Simulation summary

Calculations on monoclinic Cr₃MnCa₂O₉ [P2₁/m, #11] with PBE+U yield a largest spin moment on one atom of 4.120 μB.

With LDA, we obtain for tetragonal Al₂ZnSiO₆ [I4/m, #87] (remark: doubtful) a hole mass (harmonic mean over directions) of 1.792 m_e.

With PET-OMat-S (machine-learned potential), we obtain for trigonal Sn₂AuPd₂Cu [P-3m1, #164] a lowest optical phonon at the zone centre (negative if imaginary) of 34.78 cm⁻¹.

With r²SCAN+rVV10, we obtain for tetragonal Cu₂CdMgO₄ [P4mm, #99] a volume of 12.7 Å³/atom.

With optB88-vdW, we obtain for trigonal AlZr₃HfYN₂ [P3m1, #156] a density of states at the Fermi level of 0.627 states/eV per atom.

Calculations on ScMo4Cr2O17 [P-3m1] with r2SCAN yield a net moment of 0.00 μB/atom.

With PBE, we obtain for orthorhombic Mo₂WNb [Cmm2, #35] (uniaxial [100] strain of -3%) a theoretical band gap of 0.00 eV.

Calculations on triclinic PtSSe [P1, #1] with PBE+D3(BJ) yield a density of 9.149 g/cm³, a mean distance to the nearest neighbour of 2.439 Å, a lattice constant a of 5.999 Å, a lattice constant b of 6.020 Å and a lattice constant c of 7.354 Å.

Calculations on double perovskite ReSr₂LiO₆ [Fm-3m, #225] with PBEsol yield a shear modulus (Hill average) of 58.60 GPa, a Young's modulus (Hill average) of 147.9 GPa, an elastic constant C11 of 163.5 GPa, an elastic constant C12 of 73.52 GPa and an elastic constant C44 of 69.91 GPa.

With PBE, we obtain for orthorhombic WPb₂O₅ [Pnma, #62] a hole mass (harmonic mean over directions) of 2.337 m_e.

Calculations on trigonal SnGe₉Si₆ [P3m1, #156] with MS2 (remark: doubtful: the gap is so narrow that the bands may be crossed or inverted) yield a theoretical smallest direct gap of 0.027 eV.

Calculations on InB2AlP4 [Amm2] with PBE yield a mean electron mass of 0.51 m_e.